DFT results

Q: What does PBE+D3(BJ) give for a two-dimensional (2D) nanosheet of CdI2-type SnSe<sub>2</sub> (thickness of 4 layers)?
A: The conduction band minimum below the vacuum level is 5.3 eV.
As measured, SnSe2 (P-3m1) has an electron affinity of 5.18 eV (n-type).

Q: What does PBE give for a two-dimensional (2D) nanosheet of Sc<sub>2</sub>Sb<sub>2</sub>Se<sub>2</sub>STe<sub>3</sub> (remark: doubtful: it includes the strain energy of another functional's geometry)?
A: The E<sub>f</sub> is -0.8 eV/atom.

Q: What does r²SCAN give for the neutral O<sub>i</sub> defect in Si (I4<sub>1</sub>/amd) (biaxially strained by +1% in the (001) plane, supercell of 32 atoms, pure-element chemical potentials) (remark: doubtful: it includes the strain energy of another functional's geometry)?
A: The defect formation energy is -2.8 eV.

Q: What does optB86b-vdW give for the (010) surface plane of TaVP<sub>2</sub> (Imm2) (9.9 Å thick)?
A: The work function φ is 4.9 eV.

Task: estimate the LDA result for the (0001) surface plane of LiZn<sub>3</sub> (P6<sub>3</sub>/mmc) (8.7 Å thick) (remark: doubtful: it includes the strain energy of another functional's geometry).
Answer: surface energy γ 1.1 J m-2

Task: estimate the MACE-MPA-0+D3(BJ) (machine-learned potential) result for a sheet of Mo3S4Se2 (Cm) (1 layer).
Answer: energy of cleavage 0.5 J m-2

Q: What does PBEsol give for a two-dimensional (2D) nanosheet of Al<sub>3</sub>Ga<sub>5</sub>Te<sub>2</sub>Se<sub>2</sub>S<sub>4</sub> (remark: doubtful)?
A: The conduction band minimum below the vacuum level is 3.9 eV.

Q: What does PBEsol give for the (11-20) surface plane of TiSiC<sub>2</sub> (P6<sub>3</sub>mc) (4.8 Å thick)?
A: The valence band maximum below the vacuum level is 4.5 eV.

Task: estimate the PBEsol result for the neutral Vac<sub>In</sub> defect in L21 LuAu<sub>2</sub>In (32-atom simulation cell, with respect to the elemental phases).
Answer: defect formation energy 1.9 eV

Q: What does PBEsol give for the (11-20) surface plane of Si<sub>2</sub>GeSn (P3m1) (hydrogen-terminated film, 6.2 Å thick)?
A: The valence band maximum below the vacuum level is 5.0 eV.

Q: What does vdW-DF-cx give for a film with its surfaces parallel to the (0001) planes of Ru (roughly 8 angstroms thick)?
A: The electronic density of states near the Fermi level (within about 0.2 eV) is 1.206 states/eV per atom.

Q: What does optB88-vdW give for the (10-10) surface of Ti2NbCN2 (P-3m1) (10.6 Å film)?
A: The electronic density of states near the Fermi level (within about 0.2 eV) is 0.440 states/eV per atom.